Computed values

La-substituted wurtzite AlN (8.33% cation-site substitution), (0001) film at 0% biaxial strain, one quasi-random Al44La4N48 cell, uniform polarization reversal through the layered hexagonal structure by GGA-PBEsol (remark: not checked against measurements) -> switching barrier 408.5 meV per formula unit, energy of the reversed state relative to the start, with the dopants left in place 0.9 meV per formula unit, spontaneous polarization (half the charge switched along c) 126.1 μC/cm²
Ti,C-codoped wurtzite Al<sub>0.67</sub>Sc<sub>0.33</sub>N with 4.17% of the cation sites occupied by Ti and 4.17% of the anion sites by C, stress-free, one quasi-random Al30Sc16Ti2C2N46 cell, uniform polarization reversal through the layered hexagonal structure by r2SCAN+rVV10 (remark: not checked against measurements) -> switching barrier 71.9 meV per formula unit, energy of the reversed state relative to the start, with the dopants left in place 9.2 meV per formula unit, spontaneous polarization (half the charge switched along c) 105.3 μC/cm²